the reaction CCHCHCHCHCC* → CCHCHCCHCC* + H* on Mo(110); rev-vdW-DF2; C-H bond length in the transition state (breaking bond): 1.61 angstrom; magnitude of the imaginary frequency at the transition state in the rigid-slab approximation: 977 cm-1; q<sub>Bader</sub>(ads) at the TS: -2.77 e; ZPE difference between transition state and initial state: -0.15 eV
H-transfer step from adsorbed CH<sub>3</sub>C(CH)C(CH<sub>2</sub>)CH<sub>3</sub> to the Ru(10-15) surface, CH<sub>3</sub>C(CH)C(CH<sub>2</sub>)CH<sub>3</sub>* → CH<sub>3</sub>C(C)C(CH<sub>2</sub>)CH<sub>3</sub>* + H*; rev-vdW-DF2; C-H bond length in the transition state (breaking bond): 1.39 angstrom; magnitude of the imaginary frequency at the transition state in the rigid-slab approximation: 645 cm-1; q<sub>Bader</sub>(ads) at the TS: -0.71 e; ZPE difference between transition state and initial state: -0.11 eV
the reaction CH3NHCHCH2* → CH3NHCCH2* + H* on Rh(111); rev-vdW-DF2; C-H bond length in the transition state (breaking bond): 1.54 angstrom; magnitude of the imaginary frequency at the transition state in the rigid-slab approximation: 809 cm-1; q<sub>Bader</sub>(ads) at the TS: -0.01 e; ZPE difference between transition state and initial state: -0.17 eV